Calculated properties

Mg2SrSb2 (P-3m1) by r2SCAN+rVV10 => isochoric specific heat at 298 K 0.312 J/(g K)
MgAlO5P (P2_1/c) by DFT-r2SCAN => isochoric specific heat at 298 K 0.776 J/(g K)
UB4O8 (C2/c) by r2SCAN+U => isochoric specific heat at 298 K 0.412 J/(g K)
SnY2Se4 (C2/m) by r2SCAN+rVV10 => isochoric specific heat at 298 K 0.276 J/(g K)
Mn7F16 (R-3) by r2SCAN+U => isochoric specific heat at 298 K 0.721 J/(g K)
NH4TcO4 (I4_1/a) by r2SCAN+rVV10 => isochoric specific heat at 298 K 0.753 J/(g K)
AlSc3O6 (R-3) by DFT-r2SCAN => isochoric specific heat at 298 K 0.700 J/(g K)
GaNiSm3S7 (P6_3) by DFT-r2SCAN => isochoric specific heat at 298 K 0.341 J/(g K)
InHf2(PO4)3 (R-3c) by DFT-r2SCAN => isochoric specific heat at 298 K 0.399 J/(g K)
Ra2ScO3F (I4mm) by DFT-r2SCAN => isochoric specific heat at 298 K 0.270 J/(g K)
Sc2CF2 (P-3m1) by r2SCAN+rVV10 => isochoric specific heat at 298 K 0.713 J/(g K)
MnZn2Se3 (Cc) by DFT-r2SCAN => isochoric specific heat at 298 K 0.336 J/(g K)
AlScCa2S5 (Cmc2_1) by DFT-r2SCAN => isochoric specific heat at 298 K 0.642 J/(g K)
Al5CuSe8 (P-42m) by DFT-r2SCAN => isochoric specific heat at 298 K 0.381 J/(g K)
K2Zn3(SeO3)4 (C2/c) by DFT-r2SCAN => isochoric specific heat at 298 K 0.526 J/(g K)
Ni3PtO8B2 (C2/m) by r2SCAN+U => isochoric specific heat at 298 K 0.442 J/(g K)
Nd3NiGaS7 (P63) by DFT-r2SCAN => isochoric specific heat at 298 K 0.350 J/(g K)
Mg2MoO4(SeO3) (P21) by DFT-r2SCAN => isochoric specific heat at 298 K 0.600 J/(g K)
ZnCa2SbAs (P2_1/m) by r2SCAN+rVV10 => isochoric specific heat at 298 K 0.348 J/(g K)
AlGaBaS4 (P4/nbm) by r2SCAN+rVV10 => isochoric specific heat at 298 K 0.426 J/(g K)
SrCoSe2O8 (R-3) by r2SCAN+U => isochoric specific heat at 298 K 0.513 J/(g K)
K2CaSi2O5(CO3) (P6322) by DFT-r2SCAN => isochoric specific heat at 298 K 0.755 J/(g K)
silver gallium germanium sulfide (I-4) by DFT-r2SCAN => isochoric specific heat at 298 K 0.413 J/(g K)
Ni(NO3)2·2H2O (P2_1/c) by r2SCAN+U+rVV10 => isochoric specific heat at 298 K 0.944 J/(g K)